Computed values

When Ni dissolved in ZrB2 (zirconium diboride) (P6/mmm, no. 191) (rich limits from the elemental reference phases or the onset of spontaneous vacancy formation, neglecting secondary compound phases) is calculated with DFT (r2SCAN) (remark: this method missed its lab check; may not be converged with the cell's size; this route is in doubt), the equilibrium activation energy for diffusion by the Zr vacancy mechanism, relative to its most stable site (Zr-rich limit) is 13.72 eV and the equilibrium Ea for Zr-vacancy-assisted diffusion from the ground-state site, B-rich is 6.25 eV.
When dissolved Al in ZrN (Fm-3m) (rich limits set by the pure elements or spontaneous vacancies, ignoring other compounds) is calculated with optB86b-vdW on r²SCAN geometries (remark: the same calculation in r2SCAN missed its lab check), the equilibrium activation energy for diffusion by the Zr vacancy mechanism, relative to its most stable site (Zr-rich limit) is 6.63 eV, the equilibrium Ea for N-vacancy-assisted diffusion from the ground-state site, Zr-rich is 4.83 eV, the equilibrium Ea for Zr-vacancy-assisted diffusion from the ground-state site, N-rich is 3.81 eV and the equilibrium activation energy for diffusion by the N vacancy mechanism, relative to its most stable site (N-rich limit) is 13.29 eV.